formula & space group & case & theory & remark & result \\
\hline
Sn$_{3}$Ge$_{3}$N$_{8}$ & R$\bar{3}$m & - & GGA-PBEsol & - & volume per atom 11.6 Å^3/atom \\
K$_{2}$H$_{6}$GeO$_{6}$ & R$\bar{3}$ & - & Hartree-Fock & - & theoretical VBM–CBM gap 15.17 eV \\
BiIn$_{2}$Al$_{2}$AsSb$_{2}$ & Fmm2 & - & r²SCAN & - & mass per unit volume 5.423 g/cm³; mean nearest-neighbour distance 2.620 Å; unit cell dimension a 8.886 Å; b 8.902 Å; c lattice constant 12.56 Å; average Bi-site bond length (4 nearest neighbors) 2.828 Å \\
Rb2CdZrO4 & I-4 & - & r²SCAN & - & static dielectric constant ε$_{0}$ 9.7 \\
Ag$_{3}$LiY$_{2}$Ba$_{2}$ & I4mm & -1.5% uniaxial strain along [001], other dimensions held & MACE-MPA-0 (machine-learned potential) & without LO-TO splitting & highest optical phonon frequency at Γ 280 cm^-1 \\
AuPt$_{5}$ & P4/mmm & -1.2% biaxial strain in the (001) plane & SevenNet-0 (machine-learned potential) & - & energy relative to the unstrained structure 1.904 meV atom⁻¹; avg. in-plane stress (+ = tension) -1.629 GPa \\
Zn$_{5}$MgO$_{6}$ & P31m & - & r²SCAN & - & E$_{f}$ -1.87 eV atom⁻¹ \\
AlZnLa & P4/nmm & - & revTPSS & - & volume per atom 22.2 Å^3/atom \\
Al$_{3}$GaIn$_{2}$As$_{6}$ & C222 & on the lattice of In2GaAl3Sb6 & BEEF-vdW & - & theoretical VBM–CBM gap 0.00 eV \\
ScErO$_{2}$ & R$\bar{3}$m & - & GGA-PBEsol & - & unit cell dimension a 3.504 Å; c lattice constant 18.30 Å; mass per unit volume 6.252 g/cm³; mean nearest-neighbour distance 2.054 Å \\
GaCuPdHf & F$\bar{4}$3m & - & GGA-PBEsol & - & single-crystal elastic constant C44 50.89 GPa; unscreened plasma energy averaged over polarisation directions 4.160 eV; ⟨ρλ⟩ (orientational average) 15.71 10⁻¹⁶ Ω m²; Poisson's ratio (Voigt–Reuss–Hill average) 0.431 \\
Zr$_{3}$Hf & Pmm2 & - & SOGGA & doubtful & average Fermi velocity 2.866 10⁵ m/s \\
mercury peroxide & Pa$\bar{3}$ & at 5 GPa & r²SCAN & - & min. optical phonon freq. at Γ (imag. as negative) 31.22 cm^-1 \\
Bi$_{2}$Ca$_{2}$Sr$_{2}$S & I4/mmm & -4.5% uniaxial strain along [001] & PET-MAD-S 1.6 (machine-learned potential) & - & energy relative to the unstrained structure 20.08 meV atom⁻¹; uniaxial stress σ (positive in tension) -4.329 GPa \\
In$_{2}$Zr$_{3}$Si & P4/mmm & - & PET-OMat-S (machine-learned potential) & without LO-TO splitting & highest optical phonon frequency at Γ 326 cm^-1 \\
Al$_{2}$AsSb & I$\bar{4}$2d & +2.4% biaxial strain in the (001) plane, other dimensions held & DD-r2SCANH & - & theoretical VBM–CBM gap 1.85 eV \\
La$_{2}$CF$_{2}$ & P$\bar{3}$m1 & - & rVV10 & - & single-crystal elastic constant C13 63.33 GPa; single-crystal elastic constant C33 155.6 GPa; single-crystal elastic constant C44 47.98 GPa; Poisson's ratio (Voigt–Reuss–Hill average) 0.294; polycrystalline longitudinal elastic wave velocity v$_{l}$ 5.205 km s⁻¹; transverse elastic wave velocity in the polycrystal 2.810 km s⁻¹ \\
LaAgMo2O8 & I-4 & +3% biaxial strain in the (001) plane & r²SCAN & - & energy relative to the unstrained structure 9.839 meV atom⁻¹; avg. in-plane stress (+ = tension) 3.527 GPa \\
La2ZnO2 & I4/mmm & - & vdW-DF-cx & - & single-crystal elastic constant C33 89.01 GPa; single-crystal elastic constant C44 19.16 GPa; Poisson's ratio (Voigt–Reuss–Hill average) 0.302; polycrystalline longitudinal elastic wave velocity v$_{l}$ 4.234 km s⁻¹; transverse elastic wave velocity in the polycrystal 2.255 km s⁻¹; Θ$_{D}$ (elastic) 270.6 K \\
wurtzite beryllium telluride & - & at 4 GPa & r²SCAN & - & volume per atom 21.4 Å^3/atom \\
Ga$_{3}$Ir$_{3}$Ti$_{2}$HfMg$_{3}$ & Imm2 & - & GGA-PBEsol & - & transverse elastic wave velocity in the polycrystal 2.378 km s⁻¹; Θ$_{D}$ (elastic) 320.9 K \\
AgIn2BiI6 & R3 & - & PET-MAD-S 1.6 (machine-learned potential) & - & volume per atom 41.7 Å^3/atom \\
In$_{4}$Ag$_{4}$Ti$_{3}$Zr & P$\bar{4}$3m & - & GW (G₀W₀@r2SCAN) & doubtful: the gap is so narrow that the bands may be crossed or inverted & theoretical VBM–CBM gap 0.12 eV \\
SrCsH$_{2}$F & P4/mmm & - & GGA-PBEsol & - & min. optical phonon freq. at Γ (imag. as negative) 34.21 cm^-1; ⟨ε$_{∞}$⟩ 3.038; orientationally averaged refractive index in the long-wavelength limit 1.743; optical birefringence (extraordinary minus ordinary) -0.016 \\
PdRb$_{2}$F$_{5}$ & P4/mmm & at 5 GPa & HSE12s & without LO-TO splitting & highest optical phonon frequency at Γ 582 cm^-1 \\
Pt$_{2}$TiSc & Pmma & - & rMS-RPBEl & doubtful: it includes the strain energy of another functional's geometry & E$_{f}$ -1.07 eV atom⁻¹ \\
TlCsTe & P3m1 & - & r²SCAN & - & hole eff. mass (directional harmonic avg.) 1.198 m₀ \\
Pt$_{3}$Ta & Pm$\bar{3}$m & - & GGA-PBEsol & - & electrical resistivity at 300 K 59.3 μΩ cm \\
CuCdPt$_{2}$ & P4/mmm & - & GGA-PBEsol & - & E$_{f}$ -0.22 eV atom⁻¹ \\
Sn$_{2}$GeSi & P3m1 & - & r2SCAN+rVV10 & - & theoretical VBM–CBM gap 0.00 eV \\
Mo$_{3}$TiCN$_{3}$ & Pm$\bar{3}$m & - & GGA-PBEsol & - & bulk elastic modulus 347 GPa \\
SnPb$_{5}$Te$_{6}$ & C2/m & - & GFN1-xTB (tight binding) & without LO-TO splitting & highest optical phonon frequency at Γ 171 cm^-1 \\